Al₂BP₃ (P3m1), at 3 GPa | PET-OMat-S (machine-learned potential) | Tr(κL)/3 at 300 K: 34.23 W m-1 K-1 | 300 K lattice thermal conductivity (LTC) transverse to the c axis: 35.17 W m-1 K-1 | κL along the c axis at 300 K: 32.34 W m-1 K-1 | average lattice thermal conductivity of the isotopically pure crystal at 300 K: 34.37 W m-1 K-1
ZrSi₂C₃ (Pmm2) | PBEsol | incompressibility: 183 GPa
Sb2SSeTe (P21/m) | rVV10 | volume per atom: 29.9 Å³ per atom
Ir₂Ag (I4/mmm) | PBEsol | phonon-limited basal-plane resistivity at 300 K: 10.84 micro-ohm cm | c-axis ρe-ph at 300 K: 13.72 micro-ohm cm | e-ph coupling constant: 0.264 | average distance an electron travels between collisions at 300 K: 9.740 nm
Cd₆SeS₃Te₂ (C2) | EV93 | theoretical E_gap: 1.17 eV
SnBr₂I₂ (C2/c), at 3 GPa | rVV10 (remark: without LO-TO splitting) | top zone-centre optical mode: 244 cm^-1
Ag₂Au₃Zn (P4/mmm) | PET-OMat-S (machine-learned potential) | elastic tensor component C44: 38.34 GPa | Poisson's ratio (Voigt–Reuss–Hill average): 0.410 | isotropic aggregate VP: 3.155 km s⁻¹ | transverse acoustic velocity vT in polycrystalline form: 1.235 km s⁻¹ | θD from elastic constants: 161.1 K
Ti₂Mo (I4/mmm) | vdW-DF-cx (remark: doubtful: it includes the strain energy of another functional's geometry) | formation energy from the elements: -0.06 eV atom⁻¹
SrAg₂Zn₂ (I4/mmm) | PBEsol (remark: without LO-TO splitting) | top zone-centre optical mode: 182 cm^-1
BP (P6̄m2) | PET-OMat-S (machine-learned potential) | formation energy from the elements: 0.90 eV atom⁻¹; vs expt.: BP (cubic, F-43m): formation enthalpy -115.5 kJ/mol (298 K)
NaSrCaInBr₆ (R3) | PBEsol | θD from elastic constants: 131.7 K
Cu₂SnTe₃ (Imm2) | r2SCAN+SOC | N(E) within ~0.2 eV of EF: 0.091 states/eV per atom